Simulation summary

LAK gives Mn7Pd (Im-3m) a magnetic moment of 3.51 μB per atom.

optB88-vdW gives Ag2Mn (P4/nmm) (in the TiAg2 lattice) a magnetic moment of 1.17 μB per atom.